crystal & case & method & remark & result \\
\hline
film of Li$_{2}$Se(111) on rhombohedral Ga$_{2}$O$_{3}$(0001) & - & r2SCAN+rVV10 with HSE06 band edges & - & VBO (Li$_{2}$Se relative to Ga$_{2}$O$_{3}$) 1.78 eV; CBO (Li$_{2}$Se relative to Ga$_{2}$O$_{3}$) 0.83 eV \\
Nb substituting for Ti at the interface between C49-TiSi$_{2}$(010) and Si$_{0.5}$Ge$_{0.5}$(001) & 1.62×10¹⁴ per cm² & HSE06 & an idealized interface; the same calculation in r2SCAN failed its lab check & electron Schottky barrier height 0.57 eV; φ$_{B}$,p 0.36 eV \\
NbRu(101)/Ca$_{3}$PN(100) junction & - & r2SCAN+rVV10 & - & shortest film–substrate distance 2.09 Å; potential step due to the interface dipole 2.22 eV \\
In substituting for Si at the NiSi(101)/Si(111) interface & 1.95×10¹⁴ per cm² & r2SCAN & an idealized interface; this method failed its lab check & energy on the substitutional site in the interior of Si relative to the main interface site 1.45 eV; energy at the substitutional site in the sixth Si atomic layer relative to the main interface site 1.40 eV; energy difference ΔE (substitutional site in the 3rd Si atomic plane minus main interfacial site) 1.14 eV; energy difference ΔE for Si-site substitution in the first Si atomic layer, measured from the main interface site 1.03 eV; energy on the Si site in the first atomic layer of NiSi relative to the main interface site 0.00 eV; energy difference ΔE (Si site in the 2nd NiSi atomic plane minus main interfacial site) 0.45 eV \\
I4/mmm Ca4As2O(001) on I4/mcm SrS2(001) & - & r2SCAN+rVV10 & - & ideal work of separation 1.10 J/m²; shortest film–substrate distance 2.38 Å; potential step due to the interface dipole -1.78 eV \\
GaP0.8125Sb0.1875/GaAs0.4375P0.5625 on GaP(001) & - & HSE06 + spin-orbit coupling & - & CBO (GaAs$_{0.4375}$P$_{0.5625}$ relative to GaP$_{0.8125}$Sb$_{0.1875}$) 0.126 eV; VBO (GaP$_{0.8125}$Sb$_{0.1875}$ relative to GaAs$_{0.4375}$P$_{0.5625}$) 0.285 eV; computed energy gap of GaP$_{0.8125}$Sb$_{0.1875}$ 1.440 eV; computed energy gap of GaAs$_{0.4375}$P$_{0.5625}$ 1.851 eV \\
TaNi2 on Si(001) & - & r2SCAN & - & interfacial energy per unit area (γ$_{int}$) -0.07 J/m² \\
monoclinic MoTe$_{2}$(001)/ZnSiO$_{3}$(110) junction & - & r2SCAN+rVV10 & - & shortest film–substrate distance 2.79 Å; potential step due to the interface dipole -0.72 eV \\
PdIn on an AlGaN$_{2}$(10-10) substrate & - & r2SCAN with HSE06 band edges & this method failed its lab check & φ$_{Bn}$ 2.21 eV; φ$_{Bp}$ 1.98 eV \\
interface between largely disordered LaNi and a-HfO$_{2}$ & - & r2SCAN & a learned potential made the glass; this method failed its lab check & effective gate work function φ$_{m}$,eff 3.440 eV \\
F-43m AlAs(110) on Pm-3m SrTiO3(110) & - & r2SCAN+rVV10 with HSE06 band edges & - & VBO (AlAs relative to SrTiO$_{3}$) 3.17 eV; CBO (AlAs relative to SrTiO$_{3}$) 1.81 eV \\
film of InGa$_{3}$N$_{4}$(010) [wurtzite (11-20)] on cubic PbTiO$_{3}$(100) & - & r2SCAN+rVV10 with HSE06 band edges & - & VBO (InGa$_{3}$N$_{4}$ relative to PbTiO$_{3}$) 0.38 eV; CBO (InGa$_{3}$N$_{4}$ relative to PbTiO$_{3}$) -0.14 eV \\
YScO$_{3}$(001)/Al(110) junction & - & r2SCAN+rVV10 & an idealized interface; this method failed its lab check & inverse interface capacitance (electronic response only) 0.4 m²/F; additional equivalent oxide thickness (EOT) with clamped ions 0.1 Å \\
YPt$_{3}$(111)/hexagonal BN(0001) junction & - & r2SCAN+rVV10 & this method failed a lab check: work of separation & ideal work of separation 0.56 J/m² \\
a-Si$_{0.7}$Sr$_{0.3}$O$_{1.24}$N$_{0.31}$/GaN & - & dielectric-dependent PBE0 & a learned potential made the glass & computed gate dielectric bandgap 6.529 eV \\
Sr on a CdS(0001) substrate & - & r2SCAN & - & interfacial energy per unit area (γ$_{int}$) -4.79 J/m² \\